Computed values

rev-vdW-DF2 run on (100)-oriented monoclinic Nb₂Mo₃ surface (C2/m), 19.4 Å film finished: work function = 3.83 eV
DFT (PBEsol) run on (001)-oriented orthorhombic HfMoSi surface (Pnma), 4.1 Å film finished: surface energy = 2.69 J/m2
DFT (PBEsol) run on trigonal Hf₅NbC₆ (P3̄m1), niobium-site tin (Sn(Nb)), 1 in 4 finished: density of states within about 0.4 eV of the Fermi level = 0.191 states/eV per atom
DFT (PBEsol) run on orthorhombic HfSnO₄ (Pmn2₁) finished: energy of formation = -2.62 eV/atom
DFT (PBE) run on delta-WN (P-6m2), (11-20) surface, 7.1 Å film finished: density of states within about 0.2 eV of the Fermi level = 0.620 states/eV per atom
PET-OMAD-S (machine-learned potential) run on hexagonal SrCa₇ (P6̄m2) finished: bulk modulus = 17 GPa
DFT (PBE) run on CuPt-ordered Ga2AsSb (R3m), (11-20) surface, 8.3 Å film finished: calculated band gap = 0.85 eV; vs experiment: bulk GaAs0.5Sb0.5 (alloy, F-43m): band gap = 0.81 eV
r2SCAN+rVV10 run on (010)-oriented monoclinic PtNiGeSi surface (P2₁/m), 3.5 Å film (remark: doubtful) finished: density of states within about 0.2 eV of the Fermi level = 0.325 states/eV per atom
HSE06@PBE run on InGaN2 (Pmn21), (100) surface, 10.2 Å film finished: ionization energy = 6.20 eV
DFT (PBE) run on (112̄0)-oriented hexagonal LaRu₃SiSb surface (P6̄m2), 5.7 Å film finished: work function = 3.98 eV
PBE+D4 run on LiF (I4/mmm), neutral F vacancy, under +0.5% of biaxial strain in the (001) plane, 32-atom cell finished: calculated gap between filled and empty levels = 0.000 eV
DFT (PBEsol) run on orthorhombic HfTiB₂ (Pmn2₁) finished: energy of formation = -0.80 eV/atom
PBE+D3 run on (100)-oriented β-Ga₂O₃ surface, 6.1 Å film (remark: doubtful: it includes the strain energy of another functional's geometry) finished: surface energy = 0.78 J/m2
HSE06@PBE run on wurtzite AlN (P63mc), (11-20) surface, 7.8 Å film finished: calculated smallest direct gap = 3.951 eV; vs experiment: bulk AlN (P63mc): band gap = 6.1 eV (direct)
rev-vdW-DF2 run on TiMo2TaS8 (Pmm2), neutral S-on-Mo antisite (site 1 of 2), 24-atom cell, from the pure elements (remark: doubtful: it includes the strain energy of another functional's geometry) finished: defect formation energy = 4.04 eV
vdW-DF run on (112̄0)-oriented rhombohedral Ti₂CN surface (R3̄m), 7.6 Å film (remark: doubtful: it includes the strain energy of another functional's geometry) finished: surface energy = 3.15 J/m2